- non-crystalline SiO₂ bearing 4.1 surface OH groups per nm², reaction O-H* + Ta(NMe2)5 → O-Ta(NMe2)4* + HNMe2 (first ligand exchange), 1.45 nm² cell: HSE06-D3(BJ)//r2SCAN+rVV10 (remark: one patch of a glass that a learned potential made) calculated initial band gap Eg of the thin slab with its surface states 7.32 eV, E_HOMO − E_vac of the slab before the reaction step -9.10 eV, E_LUMO of the slab vs. vacuum (before the step) -1.78 eV, calculated HOMO–LUMO gap of the thin slab at the TS (including surface states) 4.21 eV, calculated band gap of the thin slab after the reaction step (surface states included, any gas-phase product removed) 4.14 eV, slab HOMO energy vs. vacuum after reaction (any gas-phase product removed) -5.40 eV